Simulation summary

According to ωB97M-V/SMD//B3LYP-D4, the attack of HF(aq) that breaks the Si–N bond of SiF3-NHSiH3 (a cluster representing silicon nitride) (extra explicit waters: 3, etchant: 1 M, mechanism: associative) (remark: this method missed its lab check; the change with temperature is unreliable; ωB97M-V's Si-N barriers are far below those from measured etch rates) has a Gibbs energy barrier at 80 °C (largest rise from the reactants or any minimum reached first) of 45.2 kJ/mol and a log10 of the Eyring rate per bond in s⁻¹ (80 °C, 1 mol/L of etchant) of 6.2. According to ωB97M-V/SMD//B3LYP-D4, the aqueous cleavage of the Si-N bond of SiF3-NHSiH3 (a cluster model of silicon nitride) by water (helped by NH4⁺) (extra explicit waters: 3, etchant: 1 M, mechanism: associative) (remark: this method missed its lab check; the change with temperature is unreliable; ωB97M-V's Si-N barriers are far below those from measured etch rates) has a Gibbs energy barrier at 80 °C (largest rise from the reactants or any minimum reached first) of 41.7 kJ/mol and a log10 of the Eyring rate per bond in s⁻¹ (80 °C, 1 mol/L of etchant) of 6.7. According to ωB97M-V/SMD//B3LYP-D4, OH⁻ attack on cluster-modeled low-k organosilicate (Si(OSiH3)(CH3)2-OSiH3) in water with Si-O bond rupture (extra explicit waters: 3, etchant: 1 M, mechanism: associative) (remark: this method missed its lab check; the change with temperature is unreliable) has a Gibbs energy barrier at 80 °C (largest rise from the reactants or any minimum reached first) of 74.4 kJ/mol and a log10 of the Eyring rate per bond in s⁻¹ (80 °C, 1 mol/L of etchant) of 1.9. At the ωB97M-V/SMD//B3LYP-D4 level, the aqueous cleavage of the Si-N bond of Si(OH)3-NH2 (a cluster model of silicon nitride) by water (no further explicit waters, etchant at 1 mol/L, associative path) (remark: this method missed its lab check; the change with temperature is unreliable; ωB97M-V's Si-N barriers are far below those from measured etch rates) shows a Gibbs energy barrier at 80 °C (largest rise from the reactants or any minimum reached first) of 95.5 kJ/mol, a log10 of the Eyring rate per bond in s⁻¹ (80 °C, in pure water) of -1.3, a Gibbs energy barrier at 160 °C (largest rise from the reactants or any minimum reached first) of 103.4 kJ/mol and a log10 of the Eyring rate per bond in s⁻¹ (160 °C, in pure water) of 0.5. According to ωB97M-V/SMD//B3LYP-D4, Ti–N bond breaking by OH⁻(aq) in the Ti(OH)3-NHTi(OH)3 cluster model of an oxidized Ti nitride surface (hydrolysis reaction, 3 additional explicit waters, etchant concentration 1 mol/L) (remark: this method missed its lab check; the change with temperature is unreliable; the metal has fewer neighbors than in many solids, so may react far more easily than its film; the metal may hold too few waters; ωB97M-V's barriers on metals are below measured ones; forms with a further bridge, which can be much lower, were left out) has a Gibbs energy barrier at 80 °C (largest rise from the reactants or any minimum reached first) of 13.6 kJ/mol and a log10 of the Eyring rate per bond in s⁻¹ (80 °C, 1 mol/L of etchant) of 10.9. According to ωB97M-V/SMD//B3LYP-D4, the aqueous oxidation of the Si-Si bond of SiH2(OH)-SiH2BH3⁻ (a cluster model of boron-doped silicon) by H2O2 (explicit solvation by 3 extra waters, 1 molar etchant, oxidation in more than one elementary step) (remark: this method missed its lab check; the change with temperature is unreliable) has a Gibbs energy barrier at 80 °C (largest rise from the reactants or any minimum reached first) of 135.3 kJ/mol and a log10 of the Eyring rate per bond in s⁻¹ (80 °C, 1 mol/L of etchant) of -7.1. At the ωB97M-V/SMD//B3LYP-D4 level, the aqueous cleavage of the B-O bond of B(OH)2-OSi(OH)3 (a cluster model of borosilicate glass) by F⁻ (3 further explicit waters, etchant at 1 mol/L, associative path) (remark: this method missed its lab check; the change with temperature is unreliable) shows a Gibbs energy barrier at 80 °C (largest rise from the reactants or any minimum reached first) of 75.1 kJ/mol and a log10 of the Eyring rate per bond in s⁻¹ (80 °C, 1 mol/L of etchant) of 1.8. At the ωB97M-V/SMD//B3LYP-D4 level, the reaction in which H2O2 in water oxidizes the germanium–silicon bond of the SiGe model cluster Ge(SiH3)2(OH)-SiH3 (explicit solvation by 3 extra waters, 1 molar etchant, oxidation in more than one elementary step) (remark: this method missed its lab check; the change with temperature is unreliable; ωB97M-V's barriers for Ge and SiGe are far above those from measured etch rates) shows a Gibbs energy barrier at 80 °C (largest rise from the reactants or any minimum reached first) of 114.8 kJ/mol and a log10 of the Eyring rate per bond in s⁻¹ (80 °C, 1 mol/L of etchant) of -4.1. At the ωB97M-V/SMD//B3LYP-D4 level, the cleavage of the Ge–Si bond by aqueous OH⁻ in the GeH2(SiH3)-SiH3 cluster model of SiGe (extra explicit H2O: 3, etchant: 1 mol/L, pathway: direct, no adduct) (remark: this method missed its lab check; the change with temperature is unreliable; ωB97M-V's barriers for Ge and SiGe are far above those from measured etch rates) shows a Gibbs energy barrier at 80 °C (largest rise from the reactants or any minimum reached first) of 130.6 kJ/mol and a log10 of the Eyring rate per bond in s⁻¹ (80 °C, 1 mol/L of etchant) of -6.4. At the ωB97M-V/SMD//B3LYP-D4 level, the aqueous cleavage of the Si-N bond of Si(OH)3-NH2 (a cluster model of silicon nitride) by water (helped by H3PO4) (3 further explicit waters, etchant at 1 mol/L, associative path) (remark: this method missed its lab check; the change with temperature is unreliable; ωB97M-V's Si-N barriers are far below those from measured etch rates) shows a Gibbs energy barrier at 80 °C (largest rise from the reactants or any minimum reached first, even off the path) of 50.3 kJ/mol, a log10 of the Eyring rate per bond in s⁻¹ (80 °C, 1 mol/L of etchant) of 5.4, a Gibbs energy barrier at 160 °C (largest rise from the reactants or any minimum reached first, even off the path) of 51.0 kJ/mol and a log10 of the Eyring rate per bond in s⁻¹ (160 °C, 1 mol/L of etchant) of 6.8. According to ωB97M-V/SMD//B3LYP-D4, HF2⁻-mediated Ta–O bond breaking with NH4⁺ participation in the Ta2O5 model compound TaO(OH)2-OTaO(OH)2 in water (reactants plus 3 explicit H2O, preformed etchant complex conc. 1 M, incoming group attaches to the metal first) (remark: this method missed its lab check; the change with temperature is unreliable; rough, as its top isn't a saddle; the metal has fewer neighbors than in many solids, so may react far more easily than its film; the metal may hold too few waters; ωB97M-V's barriers on metals are below measured ones; forms with a further bridge, which can be much lower, were left out) has a Gibbs energy barrier at 80 °C (largest rise from the reactants or any minimum reached first) of 69.3 kJ/mol and a log10 of the Eyring rate per bond in s⁻¹ (80 °C, 1 mol/L of preassociated etchant) of 2.6. According to ωB97M-V/SMD//B3LYP-D4, the H3PO4-assisted aqueous reaction Si(NH2)(OH)2-OSiH3 + H2O (Si–O cleavage, Si oxynitride cluster model) (extra explicit waters: 3, etchant: 1 M, mechanism: associative) (remark: this method missed its lab check; the change with temperature is unreliable; probably overstates the barrier, as another protonated group would leave first) has a Gibbs energy barrier at 80 °C (largest rise from the reactants or any minimum reached first, even off the path) of 55.5 kJ/mol, a log10 of the Eyring rate per bond in s⁻¹ (80 °C, 1 mol/L of etchant) of 4.7, a Gibbs energy barrier at 160 °C (largest rise from the reactants or any minimum reached first, even off the path) of 69.6 kJ/mol and a log10 of the Eyring rate per bond in s⁻¹ (160 °C, 1 mol/L of etchant) of 4.6. According to ωB97M-V/SMD//B3LYP-D4, H2PO4⁻ attack on cluster-modeled low-k organosilicate (Si(OSiH3)2(CH3)-OSiH3) in water with Si-O bond rupture (extra explicit waters: 3, etchant: 1 M, mechanism: associative) (remark: this method missed its lab check; the change with temperature is unreliable) has a Gibbs energy barrier at 80 °C (largest rise from the reactants or any minimum reached first) of 88.0 kJ/mol, a log10 of the Eyring rate per bond in s⁻¹ (80 °C, 1 mol/L of etchant) of -0.2, a Gibbs energy barrier at 160 °C (largest rise from the reactants or any minimum reached first) of 105.2 kJ/mol and a log10 of the Eyring rate per bond in s⁻¹ (160 °C, 1 mol/L of etchant) of 0.3. At the ωB97M-V/SMD//B3LYP-D4 level, HF-assisted hydrolysis of the Si–O bond in the SiO2 cluster model Si(OSiH3)(OH)2-OSiH3 in aqueous solution (extra explicit waters: 3, etchant: 1 M, mechanism: associative) (remark: this method missed its lab check; the change with temperature is unreliable) shows a Gibbs energy barrier at 80 °C (largest rise from the reactants or any minimum reached first) of 102.9 kJ/mol and a log10 of the Eyring rate per bond in s⁻¹ (80 °C, 1 mol/L of etchant) of -2.4. At the ωB97M-V/SMD//B3LYP-D4 level, the solution-phase Si-Si bond oxidation of Si(SiH3)3-SiH3 (Si cluster model, oxidizer: H2O2, solvent: water) (explicit solvation by 3 extra waters, 1 molar etchant, oxidation in more than one elementary step) (remark: this method missed its lab check; the change with temperature is unreliable) shows a Gibbs energy barrier at 80 °C (largest rise from the reactants or any minimum reached first) of 140.0 kJ/mol and a log10 of the Eyring rate per bond in s⁻¹ (80 °C, 1 mol/L of etchant) of -7.8. According to ωB97M-V/SMD//B3LYP-D4, the aqueous oxidation of the Ge-Ge bond of GeH(SiH3)2-GeH3 (a cluster model of SiGe) by peracetic acid (3 further explicit waters, etchant at 1 mol/L, one-step oxidation) (remark: this method missed its lab check; the change with temperature is unreliable; B3LYP-D4 and ωB97M-V disagree, so the saddle may be misplaced; probably too high, as this functional overestimates saddles with a long O-O bond; ωB97M-V's barriers for Ge and SiGe are far above those from measured etch rates) has a Gibbs energy barrier at 80 °C (largest rise from the reactants or any minimum reached first) of 165.1 kJ/mol and a log10 of the Eyring rate per bond in s⁻¹ (80 °C, 1 mol/L of etchant) of -11.6. At the ωB97M-V/SMD//B3LYP-D4 level, attack by OH⁻(aq) on the SiON model cluster SiF3-OSi(NH2)3 with rupture of the Si–O bond (extra explicit waters: 3, etchant: 1 M, mechanism: associative) (remark: this method missed its lab check; the change with temperature is unreliable) shows a Gibbs energy barrier at 80 °C (largest rise from the reactants or any minimum reached first) of 54.1 kJ/mol and a log10 of the Eyring rate per bond in s⁻¹ (80 °C, 1 mol/L of etchant) of 4.9. According to ωB97M-V/SMD//B3LYP-D4, the rupture of the Si–N linkage of the Si(OH)2-NH moiety in a ring-shaped silicon nitride model cluster, Si(OH)2NH(SiH2NH)2, by H3PO4 in water (extra explicit waters: 3, etchant: 1 M, mechanism: associative) (remark: this method missed its lab check; the change with temperature is unreliable; ωB97M-V's Si-N barriers are far below those from measured etch rates) has a Gibbs energy barrier at 80 °C (largest rise from the reactants or any minimum reached first) of 42.5 kJ/mol, a log10 of the Eyring rate per bond in s⁻¹ (80 °C, 1 mol/L of etchant) of 6.6, a Gibbs energy barrier at 160 °C (largest rise from the reactants or any minimum reached first) of 60.4 kJ/mol and a log10 of the Eyring rate per bond in s⁻¹ (160 °C, 1 mol/L of etchant) of 5.7. According to ωB97M-V/SMD//B3LYP-D4, the aqueous-phase reaction of OH⁻ with GeH(GeH3)(OH)-GeH3 (Ge cluster model) that breaks the Ge-Ge bond (extra explicit waters: 3, etchant: 1 M, mechanism: associative) (remark: this method missed its lab check; the change with temperature is unreliable; ωB97M-V's barriers for Ge and SiGe are far above those from measured etch rates) has a Gibbs energy barrier at 80 °C (largest rise from the reactants or any minimum reached first) of 88.7 kJ/mol and a log10 of the Eyring rate per bond in s⁻¹ (80 °C, 1 mol/L of etchant) of -0.3. At the ωB97M-V/SMD//B3LYP-D4 level, the cleavage of the Zn–O bond in the Zn(OH)(H2O)2–OSn(OH)3 cluster (a model of In, Ga, Zn or Sn oxide, e.g. IGZO or ITO) by aqueous HF2⁻ (3 extra explicit H2O, [etchant] = 1 M, incoming ligand coordinates to the metal first) (remark: this method missed its lab check; the change with temperature is unreliable; the metal has fewer neighbors than in many solids, so may react far more easily than its film; the metal may hold too few waters; ωB97M-V's barriers on metals are below measured ones; forms with a further bridge, which can be much lower, were left out) shows a Gibbs energy barrier at 80 °C (largest rise from the reactants or any minimum reached first) of 35.2 kJ/mol and a log10 of the Eyring rate per bond in s⁻¹ (80 °C, 1 mol/L of etchant) of 7.7. According to ωB97M-V/SMD//B3LYP-D4, aqueous Si-O scission with H2O2 as the etching species (no O-O cleavage, Si(OH)2F-OSi(OH)3 cluster for SiO2) (extra explicit waters: 3, etchant: 1 M, mechanism: associative) (remark: this method missed its lab check; the change with temperature is unreliable) has a Gibbs energy barrier at 80 °C (largest rise from the reactants or any minimum reached first) of 87.7 kJ/mol and a log10 of the Eyring rate per bond in s⁻¹ (80 °C, 1 mol/L of etchant) of -0.1. At the ωB97M-V/SMD//B3LYP-D4 level, acid-assisted Si–Cl hydrolysis of SiH3-Cl in water (acid: H3O⁺) (extra explicit waters: 3, etchant: 1 M, mechanism: associative) (remark: this method missed its lab check; the change with temperature is unreliable; probably too high, as the hydronium must stay beside the bond) shows a Gibbs energy barrier at 80 °C (largest rise from the reactants or any minimum reached first) of 73.8 kJ/mol, a log10 of the Eyring rate per bond in s⁻¹ (80 °C, 1 mol/L of etchant) of 1.9, a Gibbs energy barrier at 160 °C (largest rise from the reactants or any minimum reached first) of 88.3 kJ/mol and a log10 of the Eyring rate per bond in s⁻¹ (160 °C, 1 mol/L of etchant) of 2.3. At the ωB97M-V/SMD//B3LYP-D4 level, the aqueous-phase oxidation of Si(SiH3)3-SiH3 (a model cluster for silicon) by HO2⁻ at the Si-Si bond (explicit solvation by 3 extra waters, 1 molar etchant, oxidation in more than one elementary step) (remark: this method missed its lab check; the change with temperature is unreliable) shows a Gibbs energy barrier at 80 °C (largest rise from the reactants or any minimum reached first) of 47.5 kJ/mol and a log10 of the Eyring rate per bond in s⁻¹ (80 °C, 1 mol/L of etchant) of 5.8. At the ωB97M-V/SMD//B3LYP-D4 level, the cleavage of the Si–Sn bond by aqueous HF2⁻ in the SiF3-SnH3 cluster model of SiGeSn (extra explicit waters: 3, etchant: 1 M, mechanism: associative) (remark: this method missed its lab check; the change with temperature is unreliable; rough, as its top isn't a saddle) shows a Gibbs energy barrier at 80 °C (largest rise from the reactants or any minimum reached first) of 34.1 kJ/mol and a log10 of the Eyring rate per bond in s⁻¹ (80 °C, 1 mol/L of etchant) of 7.8.